DFT (PBE) gives yttrium scandium indium nitride (YScInN3) in P-3m1 (ordered P-3m1 structure with 33% unlike-atom pairs) a hole mass (harmonic mean over directions) of 0.429 m_e and an energy relative to the P3m1 order of 0.373 meV/atom.